First-principles data

film of rhombohedral BaTiF6 (10-10) on orthorhombic Sr2Sn (100) by r²SCAN+rVV10 -> work of separation (WoS) 0.91 J/m², shortest film–substrate distance 2.40 angstrom, interface dipole 2.02 eV
Au3Cu/ZnSe (001) by r²SCAN with HSE06 band edges (remark: this method failed its lab check) -> Schottky barrier Φ_n 1.18 eV, Schottky barrier Φ_p 1.11 eV